Calculated properties

ωB97M-V//ωB97X-D3(BJ) predicts that the gas-phase protolysis SiH(N(CH3)2)3 + HI → SiI(N(CH3)2)3 + H2 (remark: this method missed its lab check on activation energies; a far lower saddle may exist) has an enthalpy barrier at 298 K with respect to the free reactants on the singlet potential energy surface of 108.5 kJ mol⁻¹.

ωB97M-V//ωB97X-D3(BJ) gives the vapor-phase conversion of RhF₆ to Rh((CH₃)₃CNH)F₅ by protonolysis with (CH₃)₃CNH₂ (byproduct HF) (remark: this method missed its lab check on activation energies) a quartet-path enthalpy barrier at 298 K measured from the separated reactants of -104.9 kJ mol⁻¹.

CCSD(T)//ωB97X-D3(BJ) predicts that the homogeneous gas-phase protolytic reaction between SiH₂IN(CH₃)₂ and HI producing SiHI₂N(CH₃)₂ and H₂ (remark: the same calculation in ωB97M-V missed its lab check on activation energies; its basis overbinds saddles with such heavy atoms, so the barrier is probably too low) has an enthalpy barrier at 298 K with respect to the free reactants on the singlet potential energy surface of 134.1 kJ mol⁻¹.

CCSD(T)//ωB97X-D3(BJ) gives the gas-phase protolysis Si(OCH3)(OH)3 + H2O → Si(OH)4 + CH3OH (remark: the same calculation in ωB97M-V missed its lab check on activation energies) an enthalpy barrier at 298 K with respect to the free reactants on the singlet potential energy surface of 79.4 kJ mol⁻¹.

PW6B95-D3(BJ)//ωB97X-D3(BJ) predicts that the abstraction B(CH₃)₃(g) + CH₃(g) → B(CH₂)(CH₃)₂(g) + CH₄(g) (remark: the same calculation in ωB97M-V missed its lab check on activation energies) has a Δ‡H at 298 K (doublet PES, referenced to separated reactants) of 28.0 kJ mol⁻¹.

PW6B95-D3(BJ)//ωB97X-D3(BJ) predicts that the gas-phase addition MoO2(acac)2 + SiH2Cl2 → MoO(SiH2ClO)(acac)2Cl (acac: acetylacetonate) (remark: not checked against measurements; part of the path wasn't followed, so the barrier may be higher) has an enthalpy barrier at 298 K with respect to the free reactants on the singlet potential energy surface of 41.5 kJ mol⁻¹.

r2SCAN-D4//ωB97X-D3(BJ) gives the bimolecular gas-phase abstraction step Br + SiH₂I₂ → SiHI₂ + HBr (remark: the same calculation in ωB97M-V missed its lab check on activation energies; the saddle lies below the separated products) a Δ‡H at 298 K (doublet PES, referenced to separated reactants) of -43.8 kJ mol⁻¹.

r2SCAN-D4//ωB97X-D3(BJ) gives the homogeneous gas-phase protolytic reaction between Nb(OH)₂Cl₃ and H₂O producing Nb(OH)₃Cl₂ and HCl (remark: the same calculation in ωB97M-V missed its lab check on activation energies; the saddle lies below the separated products) an enthalpy barrier at 298 K with respect to the free reactants on the singlet potential energy surface of -5.8 kJ mol⁻¹.

PBE0-D3(BJ)//ωB97X-D3(BJ) predicts that the gas-phase silylation Ni(CH2CHCH2)Cp + Si2Cl6 → Ni(SiCl3)Cp + SiCl3CH2CHCH2 (remark: not checked against measurements; a far lower saddle may exist) has an activation enthalpy at 298 K relative to the separated reactants on the triplet surface of 84.4 kJ mol⁻¹.

ωB97M-V//ωB97X-D3(BJ) predicts that the gas-phase reaction MoO2(acac)2 + cyclo[NHSiH2NHSiH2] → MoO(cyclo[NSiH2NHSiH2])(acac)2(OH) (second reactant: a molecular model of a silazane ring of two Si; surface modeled: silicon nitride; acac: acetylacetonate) (remark: not checked against measurements; a structure keeps a stray imaginary mode) has an enthalpy barrier at 298 K with respect to the free reactants on the singlet potential energy surface of 124.0 kJ mol⁻¹.

PBE0-D3(BJ)//ωB97X-D3(BJ) gives the gas-phase oxidative addition Mo(EtCp)2 + HCl → MoH(EtCp)2Cl (remark: the same calculation in ωB97M-V missed its lab check on activation energies) an activation enthalpy at 298 K relative to the separated reactants on the triplet surface of -9.5 kJ mol⁻¹.

CCSD(T)//ωB97X-D3(BJ) predicts that the homogeneous gas-phase protolytic reaction between Hf(CH₃O)₂(NH₂)₂ and NH₃ producing Hf(CH₃O)(NH₂)₃ and CH₃OH (remark: the same calculation in ωB97M-V missed its lab check on activation energies; the saddle lies below the separated products; its basis overbinds saddles with such heavy atoms, so the barrier is probably too low) has an enthalpy barrier at 298 K with respect to the free reactants on the singlet potential energy surface of 17.6 kJ mol⁻¹.

PBE0-D3(BJ)//ωB97X-D3(BJ) gives the homogeneous gas-phase protolytic reaction between WOCl₃I and HI producing WOCl₂I₂ and HCl (remark: the same calculation in ωB97M-V missed its lab check on activation energies) an enthalpy barrier at 298 K with respect to the free reactants on the singlet potential energy surface of 38.2 kJ mol⁻¹.

PW6B95-D3(BJ)//ωB97X-D3(BJ) gives the gas-phase protolysis ScCp2Cl + N2H4 → Sc(NH2NH)CpCl + CpH (remark: the same calculation in ωB97M-V missed its lab check on activation energies; the saddle lies below the separated products) an enthalpy barrier at 298 K with respect to the free reactants on the singlet potential energy surface of 53.5 kJ mol⁻¹.

PBE0-D3(BJ)//ωB97X-D3(BJ) gives the homogeneous gas-phase protolytic reaction between WHCl₅ and H₂ producing WH₂Cl₄ and HCl (remark: the same calculation in ωB97M-V missed its lab check on activation energies; a lower saddle may exist) an enthalpy barrier at 298 K with respect to the free reactants on the singlet potential energy surface of 77.1 kJ mol⁻¹.

r2SCAN-D4//ωB97X-D3(BJ) predicts that the homogeneous gas-phase protolytic reaction between Pt(CH₂CHCH₂)₂ and CH₃CH₂OH producing Pt(CH₂CHCH₂)(CH₃CH₂O) and CH₃CHCH₂ (remark: the same calculation in ωB97M-V missed its lab check on activation energies; the saddle lies below the separated products) has an enthalpy barrier at 298 K with respect to the free reactants on the singlet potential energy surface of 34.9 kJ mol⁻¹.

r2SCAN-D4//ωB97X-D3(BJ) predicts that the gas-phase protolysis TaH3Cp2 + CH3SH → TaH2(CH3S)Cp2 + H2 (remark: the same calculation in ωB97M-V missed its lab check on activation energies) has an enthalpy barrier at 298 K with respect to the free reactants on the singlet potential energy surface of 106.4 kJ mol⁻¹.

PW6B95-D3(BJ)//ωB97X-D3(BJ) predicts that the gas-phase abstraction Ru(acac)3 + H → Ru(CH3C(O)CHC(CH2)O)(acac)2 + H2 (acac: acetylacetonate) (remark: the same calculation in ωB97M-V missed its lab check on activation energies) has an activation enthalpy at 298 K relative to the separated reactants on the triplet surface of 17.1 kJ mol⁻¹.

CCSD(T)//ωB97X-D3(BJ) predicts that the homogeneous gas-phase protolytic reaction between SiCl₃F and HCl producing SiCl₄ and HF (remark: the same calculation in ωB97M-V missed its lab check on activation energies) has an enthalpy barrier at 298 K with respect to the free reactants on the singlet potential energy surface of 187.7 kJ mol⁻¹.

PBE0-D3(BJ)//ωB97X-D3(BJ) gives the gas-phase abstraction Al(CH3CH(CH3)O)(CH3)2 + F → Al(CH3C(CH3)O)(CH3)2 + HF (remark: the same calculation in ωB97M-V missed its lab check on activation energies; the saddle lies below the separated products) a Δ‡H at 298 K (doublet PES, referenced to separated reactants) of -251.3 kJ mol⁻¹.

PBE0-D3(BJ)//ωB97X-D3(BJ) predicts that the gas-phase abstraction SiH2Cl2 + Br → SiHCl2 + HBr (remark: the same calculation in ωB97M-V missed its lab check on activation energies; the saddle lies below the separated products) has a Δ‡H at 298 K (doublet PES, referenced to separated reactants) of -0.8 kJ mol⁻¹.

r2SCAN-D4//ωB97X-D3(BJ) gives the vapor-phase ligand-exchange reaction of Hf(N(CH₃)₂)4 with SiCl₄ to Hf(N(CH₃)₂)3Cl + SiCl₃N(CH₃)₂ (remark: not checked against measurements; a far lower saddle may exist) an enthalpy barrier at 298 K with respect to the free reactants on the singlet potential energy surface of -43.4 kJ mol⁻¹.

PBE0-D3(BJ)//ωB97X-D3(BJ) predicts that the vapor-phase conversion of RhCl₃ to Rh(CH₃C(O)O)Cl₂ by protonolysis with CH₃C(O)OH (byproduct HCl) (remark: the same calculation in ωB97M-V missed its lab check on activation energies; the saddle lies below the separated products; a ground state's spin is unsure) has an enthalpy barrier at 298 K with respect to the free reactants on the singlet potential energy surface of -35.8 kJ mol⁻¹.

r2SCAN-D4//ωB97X-D3(BJ) predicts that the gas-phase reaction Ir(Me-amd)(CO)₂ + CH₃CH₂I → Ir(Me-amd)(C₂H₅)I(CO)₂ (Me-amd: N,N'-dimethylacetamidinate) (remark: the same calculation in ωB97M-V missed its lab check on activation energies; backside and radical paths weren't searched) has an enthalpy barrier at 298 K with respect to the free reactants on the singlet potential energy surface of 137.2 kJ mol⁻¹.

PBE0-D3(BJ)//ωB97X-D3(BJ) predicts that the bimolecular gas-phase abstraction step H + Al(C₂H₅)₃ → Al(C₂H₄)(C₂H₅)₂ + H₂ (remark: the same calculation in ωB97M-V missed its lab check on activation energies) has a Δ‡H at 298 K (doublet PES, referenced to separated reactants) of -14.0 kJ mol⁻¹.

PBE0-D3(BJ)//ωB97X-D3(BJ) predicts that the exchange reaction RhHCl₂(g) + SiH₄(g) → RhH₂Cl(g) + SiH₃Cl(g) (remark: not checked against measurements) has an activation enthalpy at 298 K relative to the separated reactants on the triplet surface of 50.4 kJ mol⁻¹.

PBE0-D3(BJ)//ωB97X-D3(BJ) gives the exchange reaction WH₂Cl₄(g) + SiH₄(g) → WH₃Cl₃(g) + SiH₃Cl(g) (remark: not checked against measurements; a lower saddle may exist) an enthalpy barrier at 298 K with respect to the free reactants on the singlet potential energy surface of 18.5 kJ mol⁻¹.

PBE0-D3(BJ)//ωB97X-D3(BJ) predicts that the exchange reaction GeCl₄(g) + Ga(CH₃)₃(g) → GeCl₃CH₃(g) + Ga(CH₃)₂Cl(g) (remark: not checked against measurements) has an enthalpy barrier at 298 K with respect to the free reactants on the singlet potential energy surface of 67.7 kJ mol⁻¹.

r2SCAN-D4//ωB97X-D3(BJ) gives the gas-phase protolysis RuF5 + HN(CH3)2 → Ru(N(CH3)2)F4 + HF (remark: the same calculation in ωB97M-V missed its lab check on activation energies) a quartet-path enthalpy barrier at 298 K measured from the separated reactants of -115.2 kJ mol⁻¹.

ωB97M-V//ωB97X-D3(BJ) gives the gas-phase abstraction Co(EtCp)2 + CH3 → Co(cyclo[C(CH2CH2)CHCHCHCH])(EtCp) + CH4 (remark: this method missed its lab check on activation energies) an activation enthalpy at 298 K relative to the separated reactants on the triplet surface of 51.7 kJ mol⁻¹.

PBE0-D3(BJ)//ωB97X-D3(BJ) predicts that the gas-phase ligand exchange HfI4 + SiH2Cl2 → HfHI3 + SiHCl2I (remark: not checked against measurements; the saddle lies below the separated products) has an enthalpy barrier at 298 K with respect to the free reactants on the singlet potential energy surface of 85.9 kJ mol⁻¹.

r2SCAN-D4//ωB97X-D3(BJ) gives the gas-phase ligand exchange GaH2(CH3) + SiH4 → GaH3 + SiH3CH3 (remark: not checked against measurements) an enthalpy barrier at 298 K with respect to the free reactants on the singlet potential energy surface of 94.2 kJ mol⁻¹.